DFT results

r2SCAN meta-GGA predicts that Al3BP3As (Pmm2) (-0.5% biaxial strain in the (001) plane) has a maximum distance from B to its first-shell neighbors of 2.143 Å and a perpendicular strain ε⊥ along the (001) normal of 0.392 %.

r2SCAN meta-GGA gives Zr2VB4 (Immm) (+1.2% biaxial strain in the (001) plane) a maximum distance from B to its first-shell neighbors of 1.793 Å and a perpendicular strain ε⊥ along the (001) normal of -0.946 %.

r2SCAN meta-GGA gives boron sulfide (B2S3) (Cmc21) (uniaxially strained by +1% along [100]) a maximum distance from B to its first-shell neighbors of 1.985 Å and an average transverse strain of -0.145 %.

r2SCAN meta-GGA predicts that AlB2N3 (Cmc21) (+3% biaxial strain in the (001) plane) has a maximum distance from B to its first-shell neighbors of 1.683 Å and a perpendicular strain ε⊥ along the (001) normal of -1.656 %.